formula	symmetry	system	method	volume [Å3/atom]
CuV<sub>7</sub>	Im-3m	-	r2SCAN meta-GGA	13.0
C6H8I4Hg2N2	P-1	at 4 GPa	PET-OMat-S+D3(BJ) (machine-learned potential)	14.2